[HSE06] Cu3Au-type Pt₃Zr (remark: doubtful: it includes the strain energy of another functional's geometry): E_form = -1.23 eV per atom; vs experiment: Pt3Zr (P63/mmc): formation enthalpy -552 kJ/mol (298 K)
[AM05] V-Mo-Ru compound V₄Mo₃Ru₂ in P3̄m1, at p = 4 GPa: volume = 13.6 Å³/atom
[MACE-MPA-0 (machine-learned potential)] MgMo5Te8 in F-43m: volume = 27.0 Å³/atom
[LDA] LaFe4Al8 in I4/mmm, spins alternating (110) planes: theoretical bandgap energy = 0.00 eV